formula  symmetry  system  functional  result
orthorhombic TaNbCo  Fmmm  -  DFT-PBEsol  net magnetization 0.00 Bohr magnetons per atom
rhombohedral V3C2  R-3m  spin-orbit: if heavy  r2SCAN with the coupling to phonons  electronic heat capacity coefficient calculated with r2SCAN, after any correction for spin-orbit interaction 7.35 mJ/(mol K²)
monoclinic Li7W5O16  Cm  -  r2SCAN+U+rVV10  calculated band gap 1.23 eV
orthorhombic CsSn6Te8  Immm  (1 1 0) facet  r2SCAN+rVV10  surface energy γ 0.31 J/m²
hexagonal La10Si8O3  P6/mmm  -  r2SCAN+rVV10  shear modulus G 52 GPa; Young's modulus (Y) 130 GPa
hexagonal ScFeGe  P-62m  (20-21) facet  DFT-r2SCAN  surface energy γ 1.60 J/m²
Ti4GeSi3  P21/m  -  DFT-r2SCAN  mass density 4.81 g/cc; energy relative to competing phases 14 meV atom⁻¹; cohesive energy (E_coh) 5.33 eV per atom; DOS at the Fermi level 0.23 per eV per atom
rhombohedral La6WO12  R-3  -  DFT-r2SCAN  mean atomic volume 16.0 Å³ per atom